atomic Si on the Ru(10-11) surface, 1.5 Si atoms/nm², most stable site | rev-vdW-DF2 | vertical position of Si above the clean surface's outermost atoms 1.28 Å | minimum Si–Ru interatomic distance 2.40 Å | Bader effective charge of Si 0.47 e
subsurface Si_i beneath Al/Ru-terminated RuAl(110), 1.3 Si atoms/nm², most stable site 2.15 to 4.3 Å deep | rev-vdW-DF2 (remark: metastable, as a structure with a displaced host atom lies over 1 eV lower) | vertical position of Si above the clean surface's outermost atoms -4.25 Å | minimum Si–Al interatomic distance 2.15 Å | minimum Si–Ru interatomic distance 2.17 Å | Bader effective charge of Si 0.14 e